Calculated properties

Measurements on unstrained SrCoO3 (cubic perovskite, Pm-3m) find an ordered moment of 2.1 μB (polycrystal, for Co, electrochemical synthesis). According to DFT-PBEsol, cubic perovskite SrCoO3 (Pm-3m) (+0.5% (001) biaxial strain) has a DOS near E_F (about ±0.2 eV) of 0.669 states/eV per atom, a spin polarisation near the Fermi level of -74.61 %, a maximum local spin moment of 1.776 μB, a strain energy of 0.354 meV per atom and an avg. in-plane stress (+ = tension) of 1.236 GPa. At the DFT-PBE level, Ga6PAs5 (Cm) (-0.75% (001) biaxial strain) shows a hole conductivity effective mass (directional harmonic mean) of 0.074 m_e, a strain energy of 1.393 meV per atom and an avg. in-plane stress (+ = tension) of -1.167 GPa.